We ran WC on Zn incorporated on the Al sublattice (ZnAl) (site 1 of 2) in RbAlS2 (space group #5) (x_Zn = 25%) and found that its total spin moment per cell is 1 μ_B and its maximum local spin moment is 0.176 μ_B.
When BaZn2Bi2 (space group #164) is calculated with PBEsol, the average DOS within approximately ±0.4 eV of the Fermi level is 0.115 states/eV per atom.
When the (100) NiBi4 surface (space group #125) (film 6.5 angstroms in thickness) is calculated with PBEsol, the work function φ is 3.9 eV.
We ran N12 on MnFe2Co2 (space group #12) (remark: doubtful) and found that its average DOS within approximately ±0.4 eV of the Fermi level is 1.472 states/eV per atom, its spin polarization near EF is -19.14 % and its maximum local spin moment is 1.434 μ_B.
When S substituting for I (site 2 of 2) in Na5BrI4 (space group I4/mmm) (1 in 12) is calculated with HSE06, the computed largest eigenvalue gap in the neighborhood of the Fermi level is 2.930 eV, the computed gap between the highest occupied and lowest unoccupied levels is 1.609 eV, the total spin moment per cell is 1 μ_B and the maximum local spin moment is 0.768 μ_B.
We ran r2SCAN on Ca2SrFeO6 (space group #87) and found that its maximum local spin moment is 2.516 μ_B.
When Pt substituting for Al in AgAlS2 (space group P3m1) (1 in 9) is calculated with PBEsol+SOC (remark: doubtful: the moment doesn't fit the electron count, so bands are partly filled on this k-mesh), the total spin moment per cell is 0.855 μ_B, the maximum local spin moment is 0.265 μ_B and the maximum absolute site-resolved orbital moment m_orb is 0.063 μ_B.
When Cu incorporated on the Be sublattice (CuBe) in Be2Cl3I (space group #8) (substitution level 1/12) is calculated with r2SCAN+D3(BJ), the total spin moment per cell is 1 μ_B and the maximum local spin moment is 0.505 μ_B.
When the (10-10) Sc6PtTe2 surface (space group #189) (film 13.4 angstroms in thickness) is calculated with LDA, the average DOS within approximately ±0.2 eV of the Fermi level is 1.177 states/eV per atom.
When Mg incorporated on the Ga sublattice (MgGa) in B2 CoGa (substitution level 1/16) is calculated with PBEsol, the a is 2.859 Å, the mean distance between the dopant and its 8 nearest neighbours is 2.535 Å and the volume change per atom is 0.516 %.
When ScTaCo2Bi2 (space group #31) is calculated with PBEsol, the mean atomic volume is 19 Å^3/atom.
We ran N12 on a neutral S vacancy (next to 1 Mo and 2 V) in a sheet of MoVS4 (36-atom cell) and found that its work function φ is 5.6 eV.
We ran HSE06 on the (0001) IrPt3Sb8 surface (space group #148) (film 7.5 angstroms in thickness) (remark: doubtful: it includes the strain energy of another functional's geometry) and found that its E_surf is 1.2 J/m².
We ran r2SCAN on Sr6NiPt (space group #149) and found that its density ρ is 3.867 g/cm³, its avg. NN distance rNN is 2.991 Å, its a is 7.388 Å, its c-axis length is 7.081 Å, its Pt–neighbour distance averaged over the 6 closest atoms is 3.009 Å and its Ni–neighbour distance averaged over the 6 closest atoms is 2.989 Å.
When the (100) NbCo5 surface (space group #65) (film 3.6 angstroms in thickness) is calculated with MACE-MPA-0 (machine-learned potential), the E_surf is 2.4 J/m².
We ran HSE06 on the (10-10) Ba2LaAg6 surface (space group #191) (film 7.2 angstroms in thickness) (remark: doubtful) and found that its average DOS within approximately ±0.2 eV of the Fermi level is 0.572 states/eV per atom.
We ran r2SCAN on Ge incorporated on the Sc sublattice (GeSc) in NaCl-type ScS (substitution level 1/16) and found that its average DOS within approximately ±0.4 eV of the Fermi level is 0.489 states/eV per atom.
When the (001) HfTa4C5 surface (space group #87) (film 6.7 angstroms in thickness) is calculated with PBEsol, the work function φ is 3.3 eV.
We ran HSE06 on a (110)-cut slab of CoPt2Cu (around 8 angstroms thick, outermost cobalt swapped out for aluminum) and found that its average DOS within approximately ±0.2 eV of the Fermi level is 0.265 states/eV per atom, its spin polarization near EF is -29.29 % and its maximum local spin moment is 2.422 μ_B.
We ran PBEsol on a neutral Ni-site vacancy (VNi) (site 1 of 3) in Ni7B3 (space group #186) (40 atoms per supercell) and found that its average DOS within approximately ±0.4 eV of the Fermi level is 0.608 states/eV per atom.
When the (111) L12 VPd3 surface (film 11.1 angstroms in thickness) is calculated with HSE06, the average DOS within approximately ±0.2 eV of the Fermi level is 0.380 states/eV per atom, the spin polarization near EF is 5.76 % and the maximum local spin moment is 2.186 μ_B.
We ran PET-OMAD-S+D3(BJ) (machine-learned potential) on a 2D sheet of Y2CI2 (space group #166) (thickness 1 layer) and found that its energy of cleavage is 0.5 J/m².
When the (100) SrMg4Ga2 surface (space group #65) (film 9.0 angstroms in thickness) is calculated with r2SCAN, the E_surf is 0.9 J/m².
When cinnabar-type CdTe is calculated with HSE06, the computed largest eigenvalue gap in the neighborhood of the Fermi level is 0.869 eV and the computed gap between the highest occupied and lowest unoccupied levels is 0.869 eV. When CdTe (F-43m) is measured, the band gap is 1.5 eV (bulk).